Simulation summary

compound, space group, theory, remark, CBM effective mass [m₀]
Cs2AlGaF8, I4/mmm, DFT-r2SCAN, -, 0.56
CsMgN3O6, "R3, No. 146", r2SCAN+D4, doubtful, 3.99
KLi2P, "R-3m, No. 166", LMBJ, -, 0.38
ordered In0.4Ga0.2Al0.4Sb, "I-4m2, No. 119", OFR2, -, 0.04
In4Ga3P7, "R3m, No. 160", DFT-PBEsol, -, 0.07
LiInRuH6, "P312, No. 149", r2SCAN+D3(BJ)-ATM, -, 0.58
NaCu2PSe4, "I-42m, No. 121", DFT-r2SCAN, -, 0.19
ordered Cd0.75Mg0.25S0.75Te0.25, "R3m, No. 160", DFT-PBEsol, -, 0.14